DFT results

| compound | symmetry | method | result |
|---|---|---|---|
| hexagonal Cs$_{2}$ZnPb | P6$_{3}$/mmc | DFT-HSE06 | formation energy per atom -0.07 eV atom⁻¹ |
| orthorhombic YIn$_{2}$N$_{3}$ | Cmc2$_{1}$ | DFT-r2SCAN | formation energy per atom -0.64 eV atom⁻¹ |
| tetragonal Tl$_{2}$In$_{2}$Ga$_{2}$Te$_{9}$ | P$\bar{4}$ | DFT-HSE06 | calculated E$_{g}$^dir 1.57 eV |
| TiRe2O6 | P-31m | DFT-r2SCAN | magnetic moment per atom 0.00 μ_B/atom |